When SiCl4 adsorbed on bare cubic TaN(100), distorted (coverage 0.65 per nm², intact) is calculated with rev-vdW-DF2 (remark: partly dissociated, with a bond stretched by over 18%; the thin slab distorts; the surface is metastable, as it has a lower form; at best metastable, as a reacted form is lower in r2SCAN+rVV10), the d_min(Cl_ads-Ta_surf) is 2.50 angstrom.